First-principles data

Formula	Symmetry	Case	Method	Result
wurtzite GaN	P63mc	defect pair of a substitutional beryllium impurity at the gallium site and a substitutional zinc impurity at the gallium site, charge -1, spin 1/2, about C1 symmetry, nucleus: Ga with 4 N at 1.94 to 1.97 Å, 3.45 Å from the atom with the most spin	r2SCAN on HSE06 geometries	⁶⁹Ga quadrupolar coupling constant CQ -9.77 MHz; local spin population from Voronoi analysis -0.002 electrons
monoclinic Ga2O3	-	substitutional calcium impurity at the gallium site, charge 0, spin 1/2, on the Ga site with 6 O at a mean 2.00 Å, about C1 symmetry, nucleus: Ga with 4 O at 1.81 to 1.91 Å, 1.91 Å from the atom with the most spin	HSE	⁶⁹Ga quadrupolar coupling constant CQ 37.1 MHz; asymmetry of the EFG tensor 0.22; local spin population from Voronoi analysis -0.005 electrons; atomic s spin population ρs (PAW sphere) -0.004 electrons; p-orbital spin population in the atom's PAW sphere -0.009 electrons; atomic d spin population ρd (PAW sphere) 0.005 electrons